r2SCAN+rVV10 with HSE06 band edges gives a Cd antisite on the Ga site (Cd_{Ga}) in silver cadmium gallium selenide (AgCd2GaSe4) (I-42m, no. 121) (growth conditions giving the lowest defect formation energy) an energy of formation for net charge 0 with the electron chemical potential at the VBM of 1.28 eV and an energy of formation for net charge -1 with the electron chemical potential at the VBM of 1.37 eV.
HSE06 hybrid DFT predicts that the Mo–vacancy complex (Mo_{W}–V_{W}) in tungstenite (tungsten disulfide) (P63/mmc, no. 194) (remark: Mo_W–v_W(-3) may not be converged) has a total magnetisation (charge state -3) of 1 μB.